First-principles data

a-HfO2, initial OH density 6.7 nm⁻², OH → F exchange 6.7 nm⁻², surface unit cell of 1.20 nm²; rev-vdW-DF2//r²SCAN+rVV10 (remark: a rebuilt layer, which a real surface needn't reach; one patch of a glass that a learned potential made); shift of the vacuum level from the unmodified surface (against the potential deep in the slab) 1.95 eV
a rearranged form of amorphous SiO2 with OH, after adsorbing 2.8 HCl per nm², 1.45 nm² cell; RPBE//r²SCAN+rVV10 (remark: a rebuilt layer, which a real surface needn't reach; one patch of a glass that a learned potential made); shift of the vacuum level from the unmodified surface (against the potential deep in the slab) 0.71 eV
Si(110):H with one H on every top-layer Si atom, after uptake of 1.6 HCl per nm², surface unit cell of 1.25 nm²; HSE06//r²SCAN+rVV10 (remark: a rebuilt layer, which a real surface needn't reach; r2SCAN+rVV10 missed its lab check on level shifts); shift of the vacuum level from the unmodified surface (against the potential deep in the slab) 0.36 eV
initially bare (10-10) surface of AlN after replacing 4.3 N per nm² with 3 Br each, surface unit cell of 0.93 nm²; HSE06//r²SCAN+rVV10 (remark: a rebuilt layer, which a real surface needn't reach); shift of the vacuum level from the unmodified surface (against the potential deep in the slab) 2.69 eV
initially bare β-Si3N4(10-10), after replacing 2 N by 3 O at 0.8 places per nm², 1.32 nm² cell; RPBE//r²SCAN+rVV10 (remark: a rebuilt layer, which a real surface needn't reach); shift of the vacuum level from the unmodified surface (against the potential deep in the slab) -0.41 eV
OH-terminated a-Al2O3 with 0.9 HCl/nm² adsorbed (rearranged structure), surface unit cell of 1.11 nm²; RPBE//r²SCAN+rVV10 (remark: a rebuilt layer, which a real surface needn't reach; one patch of a glass that a learned potential made); shift of the vacuum level from the unmodified surface (against the potential deep in the slab) 0.92 eV